First-principles data

RuCo in Pm, -0.75% biaxial strain in the (001) plane by DFT-PBEsol → longest Ru–X distance (X = first-shell neighbor) 2.622 angstrom, strain perpendicular to the (001) plane 0.372 %